Calculations on SiGe [R3] with HSE06 yield a calculated gap between filled and empty levels of 0.000 eV.
Calculations on Bi$_8$Te$_3$ [No. 12] with rVV10 yield a calculated gap between filled and empty levels of 0.000 eV.
With HSE06, we obtain for a neutral Ge monovacancy in Sn$_2$GeSe$_3$ [No. 156] (24-atom supercell) a calculated gap between filled and empty levels of 0.000 eV.
With HSEsol+SOC, we obtain for pilsenite (Bi4Te3) [R-3m] a calculated gap between filled and empty levels of 0.000 eV.
With SOGGA, we obtain for neutral antisite Nb on the As sublattice (next to 6 Nb) in ordered Ta$_{0.125}$Nb$_{0.875}$As$_{0.375}$P$_{0.625}$ [No. 5] (32-atom supercell) a calculated gap between filled and empty levels of 0.000 eV.
With HSE06, we obtain for a neutral Cl monovacancy in KVCl$_6$ [No. 216] (32-atom supercell) a calculated gap between filled and empty levels of 1.221 eV, a net spin moment of the cell of 1 μB and a largest spin moment on one atom of 0.959 μB.
With DD-r2SCANH, we obtain for a Bi substitutional on Ba (8-fold site) in monoclinic barium orthotitanate (on 1 of 8 sublattice sites) a calculated gap between filled and empty levels of 3.067 eV, a net spin moment of the cell of 1 μB and a largest spin moment on one atom of 0.188 μB.
With HSE06, we obtain for a N substitutional on O (site 4 of 4) in Mg$_3$Zn$_4$O$_7$ [No. 44] (on 1 of 14 sublattice sites) a calculated gap between filled and empty levels of 1.773 eV, a net spin moment of the cell of 1 μB and a largest spin moment on one atom of 0.670 μB.
Calculations on Sb$_2$Se$_2$Te [No. 166] with optB88-vdW yield a calculated gap between filled and empty levels of 0.177 eV.
With HSE06, we obtain for neutral antisite As on the Ga sublattice (site 3 of 4) in In$_2$Ga$_4$PAs$_5$ [No. 156] (36-atom supercell) a calculated gap between filled and empty levels of 0.325 eV, a net spin moment of the cell of 0.000 μB and a largest spin moment on one atom of 0.000 μB.
Calculations on a P substitutional on O (site 2 of 3) in PbTiO$_3$ (PTO) [No. 15] (on 1 of 24 sublattice sites) with HISS yield a calculated gap between filled and empty levels of 1.869 eV, a net spin moment of the cell of 1 μB and a largest spin moment on one atom of 0.473 μB.
Calculations on Al substituting for In in chalcopyrite AgInSe2 [I-42d] (1 in 8) with PBEsol yield a calculated gap between filled and empty levels of 0.000 eV.
Calculations on neutral antisite Ge on the Si sublattice (site 2 of 6) in Si$_8$CGe$_7$ [No. 8] (32-atom supercell) with GFN1-xTB (tight binding) yield a calculated gap between filled and empty levels of 0.000 eV.
With r2SCAN-L, we obtain for CdIn$_5$Ga$_2$As$_6$Sb$_2$ [No. 8] (intermediate pair) a calculated gap between filled and empty levels of 0.000 eV.
With PBEsol, we obtain for a neutral P-on-Co antisite in LiCoPO4 [C2/c] (42-atom cell) a calculated gap between filled and empty levels of 0.000 eV.
Calculations on Sb substituting for As in AsP [P21/m] (1 in 16) with optB86b-vdW yield a calculated gap between filled and empty levels of 0.000 eV.
Calculations on a Sc substitutional on Zr (site 1 of 3) in ordered Hf$_{0.25}$Zr$_{0.75}$S$_{1.75}$Se$_{0.25}$ [No. 156] (on 1 of 9 sublattice sites) with HSE06+D3(BJ) yield a calculated gap between filled and empty levels of 0.000 eV.
With HSE06, we obtain for a neutral Sb monovacancy (site 5 of 8) in ordered In$_{0.5}$Ga$_{0.25}$Al$_{0.25}$Sb [No. 6] (32-atom supercell) a calculated gap between filled and empty levels of 0.000 eV.
With r2SCAN+D4, we obtain for an O substitutional on F (site 1 of 3) in CuZnF$_5$ [No. 15] (on 1 of 20 sublattice sites) (remark: not the ground state) a calculated gap between filled and empty levels of 0.475 eV.
With HSE06, we obtain for a Fe substitutional on Si in orthorhombic silicon disulfide (on 1 of 16 sublattice sites) a calculated gap between filled and empty levels of 0.965 eV, a net spin moment of the cell of 4 μB and a largest spin moment on one atom of 3.427 μB.
With PBEsol+D3(BJ), we obtain for InGa2TeSe2 [P3m1] a calculated gap between filled and empty levels of 0.145 eV.
With r2SCAN+D4, we obtain for a C substitutional on N in Ga$_4$NP$_2$As [No. 8] (on 1 of 4 sublattice sites) a calculated gap between filled and empty levels of 0.000 eV.
With ωB97X, we obtain for a S substitutional on Br in RbAgH$_2$Br$_4$ [No. 23] (on 1 of 16 sublattice sites) a calculated gap between filled and empty levels of 5.289 eV, a net spin moment of the cell of 1 μB and a largest spin moment on one atom of 0.305 μB.
Calculations on a Ta substitutional on Hf in YAgHfS$_4$ [No. 74] (doped with 12.5% tantalum) with HSE06 yield a calculated gap between filled and empty levels of 0.778 eV, a net spin moment of the cell of 1 μB and a largest spin moment on one atom of 0.523 μB.
Calculations on a neutral Si vacancy (site 5 of 5) in Sn3Si5 [Pm] (32-atom cell) with rMS-RPBEl yield a calculated gap between filled and empty levels of 0.000 eV.
Calculations on a Be substitutional on Si (site 4 of 8) in 24R-silicon carbide [No. 160] (doped with 3.12% beryllium) with TASK yield a calculated gap between filled and empty levels of 0.000 eV.
With GW (G0W0@r2SCAN), we obtain for a neutral Ge monovacancy (site 1 of 2) in YGe$_2$TaO$_8$ [No. 119] (36-atom supercell) a calculated gap between filled and empty levels of 2.337 eV.
With HSE06, we obtain for a neutral In monovacancy (site 2 of 7) in ordered In$_{0.875}$Ga$_{0.125}$As$_{0.75}$Sb$_{0.25}$ [No. 6] (32-atom supercell) (remark: doubtful: the moment doesn't fit the electron count, so bands are partly filled on this k-mesh) a calculated gap between filled and empty levels of 0.000 eV, a net spin moment of the cell of 0.502 μB and a largest spin moment on one atom of 0.122 μB.
Calculations on a neutral Ga monovacancy (site 1 of 6) in Ga$_6$P$_3$AsSb$_2$ [No. 156] (36-atom supercell) with PBEsol yield a calculated gap between filled and empty levels of 0.000 eV.
Calculations on a Si substitutional on N (next to 1 Al and 3 Ga) in ordered In$_{0.125}$Ga$_{0.625}$Al$_{0.25}$N [No. 115] (on 1 of 16 sublattice sites) with r2SCAN+rVV10 yield a calculated gap between filled and empty levels of 0.400 eV.
Calculations on Ga$_3$B$_3$NAs$_5$ [No. 3] with MS-B86bl yield a calculated gap between filled and empty levels of 0.042 eV.
With BEEF-vdW, we obtain for O substituting for N (site 4 of 4) in In5GaN6 [R3] (1 in 12) a calculated gap between filled and empty levels of 0.000 eV.